{"formula": "BrF3 (bromine trifluoride)", "sg": "Cmc2_1", "xc": "PBE+D3(BJ)", "harmonic mean of the directional hole effective masses [mₑ]": 2.099}
{"formula": "CsLiCrO4 (cesium lithium chromate)", "sg": "F-43m", "xc": "AM05", "remark": "doubtful", "harmonic mean of the directional hole effective masses [mₑ]": 2.859}
{"formula": "cubic double perovskite strontium zinc tungstate", "case": "under 2 GPa pressure", "xc": "LDA", "harmonic mean of the directional hole effective masses [mₑ]": 0.687}
{"formula": "Ge8SSe4Te3", "sg": "Pm", "case": "uniaxial [010] strain of +4.5%, laterally clamped", "xc": "rev-vdW-DF2", "harmonic mean of the directional hole effective masses [mₑ]": 0.439, "ΔE vs. the undeformed cell [meV per atom]": 11.76, "uniaxial stress (tension positive) [GPa]": 3.303}
{"formula": "MgCdZn4O6", "sg": "P2/m", "xc": "GGA-PBE", "remark": "doubtful", "harmonic mean of the directional hole effective masses [mₑ]": 0.725}
{"formula": "CdS4Y2 thiospinel", "case": "under 1 GPa pressure", "xc": "LDA", "harmonic mean of the directional hole effective masses [mₑ]": 0.447}
{"formula": "YGaSc2Al2N6", "sg": "C2", "case": "at 2 GPa", "xc": "GGA-PBE", "harmonic mean of the directional hole effective masses [mₑ]": 0.480}
{"formula": "MgZnGe2O6", "sg": "R3", "xc": "GGA-PBEsol", "harmonic mean of the directional hole effective masses [mₑ]": 2.192, "GH [GPa]": 80.64, "Hill-averaged Young's modulus [GPa]": 210.1, "stiffness matrix element C11 [GPa]": 353.9, "stiffness matrix element C12 [GPa]": 147.0}